Computed values

r²SCAN ΔSCF on r²SCAN+rVV10 geometries predicts that a surface W atom (bonded to H and 10 W, and to C of the adsorbate; 0.1 Å above the adsorbate-free surface's top heavy atom; one of 2 alike) beside reacted SiH3(NiPr2) (split into C6H16NSi (on W) and H (on W)) on uncovered (110) face of tungsten (coverage 0.88 per nm²) (remark: its lab check passed, but had no case like this; other products may be lower) has a core-level W 4f7/2 binding energy (from the Fermi level, calibrated to one measured line) of 31.22 eV, a core-level W 4f7/2 binding-energy shift (relative to the substrate's own line) of -0.17 eV, an initial-state part of the W 4f7/2 shift (relative to the substrate's own line) of -0.08 eV and a final-state (screening) part of the W 4f7/2 shift (relative to the substrate's own line) of -0.09 eV.